{"formula": "BaAs2 (barium arsenide)", "sg": "Pc", "xc": "r2SCAN+rVV10", "magnetic moment [μB per atom]": 0.00}
{"formula": "K2MnCl5 (potassium manganese chloride)", "sg": "P4/mmm", "xc": "r2SCAN+U+rVV10", "highest magnetic moment on any atom [μB]": 3.75, "J_s [T]": 0.00, "energy of the lowest non-ferromagnetic order relative to the ferromagnetic state [meV per magnetic atom]": -53}
{"formula": "Ca3Ni5Ga", "sg": "Imma", "xc": "DFT-r2SCAN", "magnetic moment [μB per atom]": 0.00}
{"formula": "EuZrS3", "sg": "Pnma", "xc": "DFT-r2SCAN", "formation energy from the elements [eV per atom]": -2.10}